Simulation summary

monoclinic CN₂NbTaTi in Pm, no. 6, 1/1 superlattice; PET-OMAD-S (machine-learned potential); Debye temperature from elastic constants: 576.9 K